DFT results

4H-SiC (space group P63mc), phosphorus–vacancy complex (PC–VC), at two h-type C lattice sites, spin moment 1 μB in the 0 charge state and 0 μB in the -1 charge state
functional: HISS
remark: one charge is never the lowest (negative U); such barriers missed their lab check, and real ones can be far lower
height of the crossing point above the initial-state minimum in the configuration coordinate diagram, electron capture at q = 0: 0.09 eV
electron capture barrier from Marcus theory (initial charge state 0): 0.06 eV